{"compound": "monoclinic CuInBr₄", "space_group": "C2/m", "system": "biaxial ε_∥ = +1.2%, (100) plane", "method": "LDA", "average volume per atom [A^3/atom]": 25.1}